Computed values

Q: What does r²SCAN+rVV10 give for the (10-10) surface plane of TiNbC2 [R-3m] (t_film = 4.5 Å)?
A: The density of states within about 0.2 eV of the Fermi energy is 0.635 states/eV per atom.

Q: What does PBE give for the (100) surface plane of beta-tin (t_film = 8.9 Å) (remark: doubtful: the k-mesh, or the interpolation on it, may be too coarse)?
A: The density of states within about 0.2 eV of the Fermi energy is 0.614 states/eV per atom.

Q: What does LDA give for SrLaGe4 [P6/mmm]?
A: The density of states within about 0.2 eV of the Fermi energy is 0.488 states/eV per atom.

Task: estimate the PBE+D2 result for the (100) surface plane of YB4 (yttrium tetraboride) [P4/mbm] (t_film = 14.0 Å).
Answer: density of states within about 0.2 eV of the Fermi energy 0.211 states/eV per atom